DFT results

harmonic transition-state theory on rev-vdW-DF2 predicts that the reaction RuO4* → RuO3* + O* on Ru(0001) precovered with 11.8 Si per nm² (1.02 nm² cell) (remark: this method missed its lab check on clean surfaces' barriers; it may split as it lands; the layer has a lower arrangement that the search missed; the barrier may be too high, as the path starts above the reactants' lowest state; the saddle has no imaginary mode on a rigid slab; the surface itself rearranges; the layer rearranges into a lower form than its reference; may be too fast, as any rise to the separated fragments isn't counted) has a log10 of the forward rate constant in s⁻¹ (200 °C) of 9.1, a log10 of the forward rate constant in s⁻¹ (300 °C) of 9.8 and a log10 of the forward rate constant in s⁻¹ (400 °C) of 10.3.